DFT results

Formula  Symmetry  System  Method  Remark  Result
gallium arsenide (GaAs)  F-43m  phosphorus on the gallium sublattice at the Ga-core 90° Shockley partial dislocation, Burgers vector 1/6⟨112⟩, line along ⟨110⟩, glide plane (111), core structure: glide set, with the double-period reconstruction, one defect per 16.0 Å of line  HSE06 on r²SCAN geometries  the same calculation in r2SCAN missed its lab check in Si; includes the potential of a charged line, which depends on the cell  defect–dislocation binding energy for q = +2, positive for attraction 1.81 eV; defect–dislocation binding energy for q = +1, positive for attraction 1.69 eV
germanium (Ge)  Fd-3m  Ge-site Ga impurity at the 90-degree Shockley partial dislocation, Burgers vector 1/6⟨112⟩, line along ⟨110⟩, glide plane (111), core structure: glide set, with the single-period reconstruction, one defect per 16.1 Å of line  r2SCAN  this method missed its lab check in Si  binding energy to the dislocation (positive = attractive) at a Fermi level 0.02 eV above the VBM 0.22 eV; binding energy to the dislocation (positive = attractive) at a Fermi level 0.25 eV above the VBM 0.22 eV
SiC  P63mc  P on C's site at the Si core of the basal 90° Shockley partial, 4H polytype, Burgers vector 1/3⟨1-100⟩, line along ⟨11-20⟩, glide plane (0001), core structure: glide set, with the single-period reconstruction, one defect per 12.3 Å of line  HSE06 on r²SCAN geometries  the same calculation in r2SCAN missed its lab check in Si  binding energy to the dislocation (positive = attractive) at a Fermi level 0.76 eV above the VBM 1.63 eV; binding energy to the dislocation (positive = attractive) at a Fermi level 2.61 eV above the VBM 1.63 eV
silicon (Si)  Fd-3m  Co_i at the core of the undissociated 60° dislocation, Burgers vector 1/2⟨110⟩, line along ⟨110⟩, glide plane (111), core structure: glide set, with a 5/7 ring and its core atoms paired along the line, one defect per 15.4 Å of line  dielectric-dependent r²SCAN hybrid on r²SCAN geometries  the same calculation in r2SCAN missed its lab check  defect–dislocation binding energy for q = +1, positive for attraction 0.26 eV